Simulation summary

crystal	space group	case	method	remark	result
a-HfO2 on monolayer WS2	-	O vacancy (charge 0; 5.2 Å into the amorphous HfO2 from the interface; nearest its centre are Hf at 2.0 Å, Hf at 2.1 Å and Hf at 2.2 Å) in a stack	PBEsol on HSE06+D3(BJ) geometries	atoms' shifts narrowly missed their lab check; one small model of the interface	initial-state O 1s binding-energy shift caused by the defect (one atom 3.4 Å from the defect's centre) 0.00 eV; initial-state O 1s binding-energy shift caused by the defect (one atom 3.6 Å from the defect's centre) -0.04 eV; initial-state O 1s binding-energy shift caused by the defect (one atom 3.7 Å from the defect's centre) -0.04 eV; initial-state Hf 4f binding-energy shift caused by the defect (one atom 3.7 Å from the defect's centre) 0.02 eV
single hafnium adatom at an A-type step, with its square microfacet, on Re(0001)	-	-	transition-state theory on r2SCAN+rVV10	this method missed its lab check on barriers	rate per path of hopping along the step's foot (25 °C) 6.4e+08 s⁻¹; rate per path of hopping along the step's foot (100 °C) 3.1e+09 s⁻¹; rate per path of hopping along the step's foot (250 °C) 1.9e+10 s⁻¹; rate per path of hopping along the step's foot (400 °C) 5.2e+10 s⁻¹
anatase TiO2 (100) (bulk I41/amd, free-standing slab, 8 cation layers)	-	2×1 surface cell, 2 × (3 oxygen atoms replaced by 2 nitrogen atoms) on each face per 72 Å² cell	r2SCAN+rVV10	not checked against measurements	change from the bulk in the spacing between cation layers 1 and 2 (counted from the surface, mean of both faces) -0.6 %; change from the bulk in the spacing between cation layers 2 and 3 (counted from the surface, mean of both faces) -4.0 %; change from the bulk in the spacing between cation layers 3 and 4 (counted from the surface, mean of both faces) 4.5 %; change from the bulk in the spacing between cation layers 4 and 5 (counted from the surface, mean of both faces) -2.9 %
reaction Hf(N(CH3)2)Cp(NH)* → Hf(N(CH3)2)(Cp)* + NH* on Hf/N-terminated HfN(100)	-	-	optB88-vdW//rev-vdW-DF2	the same calculation in rev-vdW-DF2 missed its lab check	activation barrier from the adsorbed reactant 2.04 eV
perovskite-type CaTiO3 in which sodium replaces 1 of the calcium atoms and niobium replaces 1 of the titanium atoms in 8 formula units	-	SQS, no configurational averaging, zero stress, space group: P1	DFT-PBEsol	not checked against measurements	lowest zone-center optical phonon (40-atom cell, no LO-TO splitting) 59 cm-1; highest zone-center optical phonon (40-atom cell, no LO-TO splitting) 826 cm-1
zinc-blende GaAs	F-43m	O on As's site next to interstitial H, charge +2, Cs symmetry, local vibrational mode: the 3rd highest of 5, a bend or wag of H across its bond to O	DFT (r2SCAN)	-	isotope shift of the harmonic wavenumber (D in place of the defect's H) -120.2 cm-1; harmonic H/D wavenumber ratio (D in place of the defect's H) 1.292; isotope shift of the harmonic wavenumber (¹⁸O in place of ¹⁶O at the defect's O) -4.9 cm-1
HfSiO4	I41/amd, No. 141	La_Hf–H_i, charge +2, spin 1, about C1 symmetry, nucleus: H with 1 O at 0.99 Å and 1 La at 2.65 Å, part of the defect, 6.68 Å from the atom with the most spin	PBEsol on HSE06 geometries	the defect's images may have set the spin's place	isotropic ¹H hyperfine coupling a -0.06 MHz; axial ¹H hyperfine coupling b (A∥ = a + 2b) 0.17 MHz; net spin on the atom (in its Voronoi cell) 0.000 electrons
hydrogen adatom on hydrogen-precovered ruthenium (10-15) (11.8 × 10¹⁴ preadsorbed atoms/cm²)	-	A = 1.69 nm²	rev-vdW-DF2	-	net Bader charge on the adsorbate -0.15 e; work function change on adsorption -0.13 eV; highest harmonic wavenumber of the adsorbate 1483 cm-1
AlN (aluminum nitride)	-	O_N–Ti_Al, charge -1, spin 3/2, about C1 symmetry, nucleus: Al with 4 N at 1.87 to 1.90 Å, 5.3 Å from the atom with the most spin	PBEsol on HSE06 geometries	the isotropic part lacks core polarization	isotropic ²⁷Al hyperfine coupling a 9.05 MHz; axial ²⁷Al hyperfine coupling b (A∥ = a + 2b) 0.47 MHz
GaN (gallium nitride)	-	Ge_Ga–V_N, charge +1, spin 1/2, about C3v symmetry, nucleus: Ge with 3 N at 1.92 Å, part of the defect and with the most spin	hybrid DFT (HSE06)	the isotropic part lacks core polarization	isotropic ⁷³Ge hyperfine coupling a -429 MHz; axial ⁷³Ge hyperfine coupling b (A∥ = a + 2b) -13.7 MHz
the gas-phase protolysis AlH(CH3)Cl + H2 → AlH2Cl + CH4	-	-	transition-state theory with Eckart tunneling on ωB97M-V//ωB97X-D3(BJ)	this method missed its lab check on rates	log10 of the rate constant in cm³ molecule⁻¹ s⁻¹ (100 °C, high-pressure limit) -29.6; log10 of the rate constant in cm³ molecule⁻¹ s⁻¹ (200 °C, high-pressure limit) -26.1; log10 of the rate constant in cm³ molecule⁻¹ s⁻¹ (300 °C, high-pressure limit) -23.7; log10 of the rate constant in cm³ molecule⁻¹ s⁻¹ (400 °C, high-pressure limit) -22.0
isolated Co atom adsorbed on graphene at +3% biaxial strain	-	-	r2SCAN+rVV10	-	distance to the nearest C atom (at its lowest site) 2.10 Å; height above the clean surface's outermost atom (at its lowest site) 1.46 Å; Bader charge (at its lowest site) 0.70 e; magnitude of its Hirshfeld spin moment (at its lowest site) 1.51 μB
bilayer with HfSe2 below and ZrSSe above, AbC BaC stacking, ZrSSe layered Se-Zr-S from the bottom	-	bottom-up stacking notation, uppercase anions, strained into a commensurate 1×1 cell	HSE06-D3(BJ) on r2SCAN+rVV10 geometries	not checked against measurements; sensitive to the layer spacing, which this method didn't relax	energy relative to AbC AcB stacking -1.26 meV per unit cell
gaseous AlMe2(OiPr)	-	name: isopropoxodimethylaluminium (DMAI)	G0W0@ωB97X-D3(BJ)//ωB97X-D3(BJ)	not checked against measurements	binding energy of occupied level 14 (counted from the highest, with levels of like energy grouped) 21.9 eV; binding energy of occupied level 15 (counted from the highest, with levels of like energy grouped) 22.4 eV; binding energy of occupied level 16 (counted from the highest, with levels of like energy grouped) 24.3 eV; binding energy of occupied level 17 (counted from the highest, with levels of like energy grouped) 30.1 eV
near-interfacial V_O in an amorphous La2O3/HfO2 bilayer, both layers amorphous	-	3-coordinated site (all Hf) in amorphous HfO2, 3.2 Å away from interface 2	hybrid DFT (HSE06)	one site in one model; the glass itself may hold the carrier; this method missed its lab check; includes rebonding	vertical level above valence band of amorphous La2O3 (charge -1 to -2) 4.96 eV; relaxation energy after the vertical transition (charge -1 to -2) 0.76 eV; vertical level above valence band of amorphous La2O3 (charge -2 to -1) 3.28 eV; relaxation energy after the vertical transition (charge -2 to -1) 0.92 eV; mass-weighted displacement ΔQ between the charge states (-1/-2) 8.7 amu^½ Å
second transition state in the aqueous cleavage of the Si-O bond of Si(CH3)2(OH)-OSi(OH)3 (a cluster model of a low-k organosilicate) by HF2⁻ with NH4⁺	-	3 further explicit waters, etchant at 1 mol/L, its parts already together, associative path; at this point: Si-O breaks and H transfer	ωB97M-V/SMD//B3LYP-D4	-	Si-O Wiberg bond order (bond to the leaving group) 0.32; intrinsic atomic orbital charge on the central Si 1.72 e; intrinsic atomic orbital charge on the leaving O -0.96 e
non-crystalline Ga-Zn oxide of metal composition Ga:Zn = 1:5	-	Ga atom (bonded to 5 O; 3.37 Å from the defect) at interstitial H (charge -1; as H on metal; nearest metals Zn at 1.6 Å, Ga at 1.7 Å, Ga at 3.1 Å, Zn at 3.2 Å and Zn at 3.4 Å)	DFT (r2SCAN)	such values missed their lab check; a learned potential made the glass; usually not the lowest form at this charge	quadrupole coupling C_Q of ⁷¹Ga -14.1 MHz; field-gradient asymmetry η 0.81
amorphous In-Ga-Zn oxide (In:Ga:Zn = 3:1:2)	-	Zn atom (bonded to 4 O; 3.83 Å from the defect) at interstitial H (charge +1; as a hydroxyl; nearest metals In at 2.5 Å, Ga at 2.5 Å, In at 2.6 Å, In at 2.7 Å and Zn at 2.8 Å)	DFT (r2SCAN)	not checked against measurements; a learned potential made the glass; without the cell's charged background, about 0.2 eV higher per unit of positive charge; with the core hole its sign may differ	initial-state Zn 1s binding-energy shift (relative to its element's mean in the defect-free film) -0.14 eV; initial-state Zn 1s binding-energy shift (relative to the same atom without the defect) -0.01 eV
monoclinic HfO2	-	S_O–V_O, O sites with 3 Hf ligands, mean bond length 2.08 Å, and 3 Hf ligands, mean bond length 2.08 Å, net spin moment 0 μB when the charge is 0 and 1 μB when it is -1, metastable geometry at charge 0	hybrid DFT (HSE06)	one charge is never the lowest (negative U); such energies were too low in their lab check	vertical photoionization energy (electron release from charge -1) 1.24 eV
a Ga vacancy near the interface of pseudomorphic Al0.25Ga0.75N on GaN(0001)	-	1.0 Å into the GaN from interface 1, the Ga face, (0001), of GaN against Al0.25Ga0.75N, at a site bonded to 4 N	hybrid DFT (HSE06)	one site in one model; a metastable level; the defect moves or rebonds away from this site; a broken-symmetry spin state; this method missed its lab check; includes rebonding	vertical level above valence band of GaN (charge +2 to +1) 2.02 eV; relaxation energy after the vertical transition (charge +2 to +1) 1.15 eV; mass-weighted displacement ΔQ between the charge states (+2/+1) 11.8 amu^½ Å
cubic Y2O3	-	H_i–H_i, charge +1, spin 1/2, about C1 symmetry, nucleus: H with 6 O at 2.33 to 2.59 Å and 4 Y at 2.40 to 2.46 Å, part of the defect and with the most spin	r2SCAN on HSE06 geometries	this charge is never the stable one	isotropic ¹H hyperfine coupling a 1062 MHz; axial ¹H hyperfine coupling b (A∥ = a + 2b) 0.75 MHz; net spin on the atom (in its Voronoi cell) 0.560 electrons
the reaction SiI3CH3* → CH3* + SiI3* on Si-terminated ZrSi2(021) (axes c < a < b)	-	-	RPBE//rev-vdW-DF2	the path may rise further; only an estimate, as no saddle converged; further bonds break past the saddle; the reactant is unbound in this method, so this means little	activation barrier from the adsorbed reactant 0.12 eV
H-terminated 4H-SiC(0001) with one H per surface Si	-	reaction Si-H* + AlMe3 → Si-AlMe2* + CH4 (ligand exchange on a hydrogen-ended surface), simulation cell of area 0.98 nm²	rev-vdW-DF2//r2SCAN+rVV10	not checked against measurements; on the hexagonally stacked one of this polytype's two terraces	activation barrier (from the adsorbed state) 1.51 eV; transition-state energy (relative to the separated reactants) 1.12 eV; reverse barrier (from the adsorbed products) 1.60 eV; overall barrier (largest rise from any state to a later one, desorption included) 1.51 eV
clean Mo(110)	-	F atom (bonded to 3 Mo of the surface; one of 4 alike) of reacted SF4 (split into S (on Mo) and 4 × F (on Mo)), coverage = 0.89/nm2	RPBE ΔSCF on r2SCAN+rVV10 geometries	not checked against measurements; other products may be lower	core-level F 1s binding-energy shift (relative to F bonded to S in gaseous SF4, a mean over 4 such atoms, after adding the adsorbate-free surface's work function) -4.62 eV
HfZrO4 (hafnium zirconium oxide)	Pc, No. 7	Ta_Hf–H_i, polar orthorhombic phase, Hf and Zr in alternate (001) planes, charge -1, spin 1/2, about C1 symmetry, nucleus: Ta with 1 H at 1.82 Å and 7 O at 2.01 to 2.75 Å, part of the defect and with the most spin	hybrid DFT (HSE06)	transition-metal guests' couplings missed their lab check; much of the isotropic part may be the PAW potential's error; the PAW potential made test molecules' isotropic parts too large; the orbital term is left out, and may be large; the isotropic part lacks core polarization; in a test radical the isotropic part was over 25% off the all-electron value	principal ¹⁸¹Ta hyperfine value (smallest in size) -229 MHz; principal ¹⁸¹Ta hyperfine value (middle in size) -333 MHz; principal ¹⁸¹Ta hyperfine value (largest in size) -438 MHz
β-Si3N4	P63/m, No. 176	C_Si–Ti_Si, overall spin moment 1 μB when the defect charge is -1, 0 μB when it is -2, metastable arrangement when it is -1	HSE06 + one-dimensional multiphonon theory	the spin is unsure; a lower electronic state was found; from an extrapolated curve; other routes probably dominate; such values missed their lab check badly, and real capture can be far faster	direct multiphonon capture cross-section at 300 K (hole capture at charge -2) 1.4e-20 cm²; direct multiphonon capture cross-section at 150 K (hole capture at charge -2) 1.5e-20 cm²; direct multiphonon capture cross-section at 450 K (hole capture at charge -2) 2.5e-20 cm²; direct multiphonon capture coefficient at 300 K (hole capture at charge -2) 1.6e-13 cm³/s; activation energy of the capture cross-section near 300 K (hole capture at charge -2) 0.02 eV
amorphous phase of In-Ga-Zn-O with 5:1:6 cation stoichiometry	-	In atom (bonded to 5 O; 2.04 Å from the defect) at an O vacancy with one H 2.7 Å away (charge -1; as H on metal; the missing O was bonded to 1 In and 3 Zn; the metals nearest to the vacant site are Zn at 1.6 Å, Zn at 1.8 Å, In at 2.0 Å, Zn at 2.2 Å and Zn at 3.1 Å)	LAK on r2SCAN geometries	such values missed their lab check, which had only other elements; a learned potential made the glass; it may ionize in a larger cell; metals trap two of the electrons, and in HSE06 such forms are almost never as stable as charge +1	quadrupole coupling C_Q of ¹¹⁵In 251 MHz
gaseous BMe2(OSiMe3)	-	name: dimethyl(trimethylsiloxy)borane	G0W0@ωB97X-D3(BJ)//ωB97X-D3(BJ)	-	binding energy of occupied level 1 (counted from the highest, with levels of like energy grouped) 10.2 eV; binding energy of occupied level 2 (counted from the highest, with levels of like energy grouped) 10.8 eV; binding energy of occupied level 3 (counted from the highest, with levels of like energy grouped) 11.1 eV; binding energy of occupied level 4 (counted from the highest, with levels of like energy grouped) 12.8 eV; binding energy of occupied level 5 (counted from the highest, with levels of like energy grouped) 13.6 eV; binding energy of occupied level 6 (counted from the highest, with levels of like energy grouped) 14.0 eV
non-crystalline In-Ga oxide of metal composition In:Ga = 2:1	-	O atom (bonded to 2 In and 2 Ga at 2.11 to 2.21 Å), quenched sample no. 6, free of defects	r2SCAN with semicore states	such values missed their lab check; a learned potential made the glass	quadrupole coupling C_Q of ¹⁷O -2.76 MHz
the third transition state in the aqueous cleavage of the Si-N bond of Si(NH2)(OH)2-NH2 (a cluster model of silicon nitride) by HO2⁻ (keeping its O-O bond)	-	3 further explicit waters, etchant at 1 mol/L, associative path; at this point: Si-N breaks	B3LYP-D4/C-PCM	-	Si-N distance (bond to the leaving group) 2.597 Å; magnitude of the imaginary frequency 82 cm-1
bare MgO(100)	-	reaction MgCl2(NMe3)* + NMe3(g) → MgCl2(NMe3)2* at a top Mg atom (originally bonded to 5 O), 1.41 nm² cell	HSE06-D3(BJ)//r2SCAN+rVV10	not checked against measurements; a state may be metastable	reaction energy of the ligand's uptake -0.29 eV
alpha-quartz SiO2	P3221	S on O's site next to Sn on Si's site, net spin 0 μB at charge +2 and 1 μB at charge +1, in a metastable form at charge +2	DD-r2SCAN	it has rearranged away from the named sites; one charge is never the lowest (negative U)	mass-weighted displacement ΔQ between the charge states (+2/+1) 15.19 amu^½ Å; largest displacement of an atom between the charge states (+2/+1) 1.05 Å